DFT results

Q: What does the free ion's multiplets give for YbTiN₂ [R3̄m]?
A: The effective paramagnetic moment μ_eff of the isolated f-electron ion at 300 K is 4.5 Bohr magnetons.

Task: estimate the r2SCAN result for ThRu₂Al [Fm3̄m].
Answer: net magnetization 0.00 μB/atom

Q: What does r2SCAN give for Mo7Mn [Im-3m]?
A: The net magnetization is 0.29 μB/atom.

Q: What does r2SCAN give for TlUVO₆ [P2₁/c]?
A: The electronic dielectric constant is 4.44, the lowest optical phonon frequency at Γ is 20 cm⁻¹, the highest optical phonon frequency for q → 0 including the nonanalytic term is 1016 cm⁻¹, the largest principal value of Z*(V) is 7.27 e and the greatest of the three principal refractive indices is 2.19.